{"compound": "ordered In0.5Ga0.5S", "space_group": "R3m", "method": "rVV10", "computed energy gap [eV]": 0.59}